First-principles data

trigonal CuIr₂O₆ (P321), iridium-193 Mössbauer spectra | DFT (r2SCAN) | average isomer shift relative to Ir metal -0.55 mm/s
tetragonal W₂CoIr₉ (P4/mmm), iridium-193 Mössbauer spectra | DFT (r2SCAN) | average isomer shift relative to Ir metal 0.41 mm/s
orthorhombic YTaIr₂Sb₂ (Pmn2₁), iridium-193 Mössbauer spectra | DFT (r2SCAN) | average isomer shift relative to Ir metal 0.39 mm/s
La2Rh3Ir3B4 (P2/m), 193Ir Mössbauer spectrum | DFT (r2SCAN) | average isomer shift relative to Ir metal 0.23 mm/s
orthorhombic LiIr₃ (Imm2), iridium-193 Mössbauer spectra | DFT (r2SCAN) | average isomer shift relative to Ir metal 0.72 mm/s
rhombohedral Y₃ScIr₈ (R3m), iridium-193 Mössbauer spectra | DFT (r2SCAN) | average isomer shift relative to Ir metal 1.07 mm/s
monoclinic Ir₃Te₂Se₄ (C2/m), iridium-193 Mössbauer spectra | DFT (r2SCAN) | average isomer shift relative to Ir metal -0.64 mm/s
orthorhombic CoRh₅Ir₆ (Immm), iridium-193 Mössbauer spectra | DFT (r2SCAN) | average isomer shift relative to Ir metal 0.50 mm/s
orthorhombic Ti₂Ir₅Pt (Pbam), iridium-193 Mössbauer spectra | DFT (r2SCAN) | average isomer shift relative to Ir metal 0.63 mm/s
tetragonal Zr₂FeIr₃Si₄ (P-4m2), iridium-193 Mössbauer spectra | DFT (r2SCAN) | average isomer shift relative to Ir metal 1.14 mm/s
monoclinic La₆Ir₃Pd (P2₁/m), iridium-193 Mössbauer spectra | DFT (r2SCAN) | average isomer shift relative to Ir metal 3.53 mm/s
tetragonal La₂Ir₄SnSi₃ (P-4m2), iridium-193 Mössbauer spectra | DFT (r2SCAN) | average isomer shift relative to Ir metal 0.44 mm/s
Ti2Rh3Ir3 (Pm), 193Ir Mössbauer spectrum | DFT (r2SCAN) | average isomer shift relative to Ir metal 0.98 mm/s
orthorhombic MnIr₆Ga₅ (Immm), iridium-193 Mössbauer spectra | DFT (r2SCAN) | average isomer shift relative to Ir metal -1.13 mm/s
orthorhombic SrIr₅Zn₇ (Imm2), iridium-193 Mössbauer spectra | DFT (r2SCAN) | average isomer shift relative to Ir metal 0.06 mm/s
tetragonal NiIr₃Si₂ (P-4m2), iridium-193 Mössbauer spectra | DFT (r2SCAN) | average isomer shift relative to Ir metal -0.06 mm/s